First-principles data

| Compound | Space group | Case | Method | Surface energy σ [J m-2] |
|---|---|---|---|---|
| FeGa₃ | P4₂/mnm | (001) face, 13.0 Å slab | MACE-MPA-0 (machine-learned potential) | 1.27 |